When Mo(CO)6 adsorbed on a full inhibitor layer of methanethiol (bound by MeSH → CH3S* + ½ H2; 6.2 per nm²), less one molecule per cell, on clean TiN(100) surface (1.78 nm² supercell, gas pressure 10 Pa) is calculated with transition-state theory on r²SCAN+rVV10 (remark: not checked against measurements; with estimated vibrations), the log10 of the equilibrium fractional coverage by the intact molecule at 250 °C, ignoring reactions is -9.7.
We ran transition-state theory on ωB97M-V//r²SCAN+rVV10 on MoO2Cl2 adsorbed on a full inhibitor layer of butylsilane (bound by SiH3(nBu) + H* → SiC4H11* + H2; 2.7 per nm²), less one molecule per cell, on amorphous Al2O3 with 7.2 OH per nm² (1.11 nm² cell, gas at 10 Pa) (remark: not checked against measurements; one patch of a glass that a learned potential made; the slab has a lower form; with estimated vibrations) and found that its log10 of the equilibrium fractional coverage by the intact molecule at 400 °C, ignoring reactions is -8.5.
We ran transition-state theory on r²SCAN+rVV10 on WF6 adsorbed on a full inhibitor layer of acetylacetone (enol) (bound by Hacac → C5H7O2* + ½ H2; 2.7 per nm²), less one molecule per cell, on bare tungsten(110) (1.48 nm² supercell, gas pressure 10 Pa) (remark: not checked against measurements; with estimated vibrations) and found that its log10 of the equilibrium fractional coverage by the intact molecule at 400 °C, ignoring reactions is 0.0.
When tricarbonyl(1,3-cyclohexadiene)ruthenium adsorbed on a full inhibitor layer of acetylacetone (enol) (bound by Hacac → C5H7O2* + ½ H2; 2.7 per nm²) on bare copper(111) (1.48 nm² supercell, gas pressure 10 Pa) is calculated with transition-state theory on optB88-vdW//r²SCAN+rVV10 (remark: not checked against measurements; the inhibitors move aside, over an unknown barrier; with estimated vibrations), the log10 of the equilibrium fractional coverage by the intact molecule at 250 °C, ignoring reactions is -10.3.
We ran transition-state theory on rev-vdW-DF2//r²SCAN+rVV10 on (cyclopentadienyl)tris(dimethylamido)hafnium adsorbed on a full inhibitor layer of 1,2,4-triazole (bound by triazole + OH* → C2H2N3* + H2O; 4.2 per nm²) on a-HfO₂ (6.7 OH/nm²) (1.19 nm² supercell, gas pressure 10 Pa) (remark: not checked against measurements; one patch of a glass that a learned potential made; with estimated vibrations) and found that its log10 of the equilibrium fractional coverage by the intact molecule at 250 °C, ignoring reactions is -13.0.
We ran transition-state theory on optB88-vdW//r²SCAN+rVV10 on H2 adsorbed on a full inhibitor layer of benzaldehyde (bound by benzaldehyde → C7H5O* + ½ H2; 2.5 per nm²) on bare ruthenium(0001) (1.57 nm² supercell, gas pressure 10 Pa) (remark: r2SCAN+rVV10 missed its lab check on layers' densities and losses; includes a rearrangement of the surface) and found that its log10 of the equilibrium fractional coverage by the intact molecule at 250 °C, ignoring reactions is -10.9.
We ran transition-state theory on ωB97M-V//r²SCAN+rVV10 on bis(1-dimethylamino-2-propoxo)copper adsorbed on amorphous SiO2 with 4.1 OH per nm² (1.45 nm² cell, gas at 10 Pa) (remark: not checked against measurements; one patch of a glass that a learned potential made; the slab has a lower form) and found that its log10 of the equilibrium fractional coverage by the intact molecule at 250 °C, ignoring reactions is 0.0.
When tetrakis(dimethylamido)hafnium adsorbed on a full inhibitor layer of 1,2-ethanedithiol (bound by ethanedithiol + NH2* → C2H5S2* + NH3; 3.4 per nm²) on amorphous Si3N4 with 4.3 NH2 and 4.3 NH per nm² (1.16 nm² cell, gas at 10 Pa) is calculated with transition-state theory on HSE06-D3(BJ)//r²SCAN+rVV10 (remark: not checked against measurements; one patch of a glass that a learned potential made; the reference layer relaxed to a lower form; the slab has a lower form; with estimated vibrations), the log10 of the equilibrium fractional coverage by the intact molecule at 250 °C, ignoring reactions is -8.0.